First-principles data

## m-HfO$_{2}$(-111) chlorinated to 9.2 Cl per nm², ligand transfer Cl* + CF3COOH → CF3COO* + HCl, which hands CF3COO to a top Hf atom (originally bonded to 4 O and 3 Cl), simulation cell with a 1.31 nm² cross-section parallel to the surface
r2SCAN+rVV10 results
remark: includes the strain of a crowded layer
O-Hf separation at the saddle point (bond formed in the reaction): 2.10 Å
H-Cl separation at the saddle point (bond formed in the reaction): 1.45 Å
H-O separation at the saddle point (bond broken in the reaction): 1.30 Å
Cl-Hf interatomic distance at the saddle point, shorter of two bonds the reaction breaks: 3.67 Å
Cl–Hf distance at the saddle point, longer of two bonds broken by the reaction: 4.13 Å
lower bound on the imaginary frequency of the first-order saddle point: 83 cm⁻¹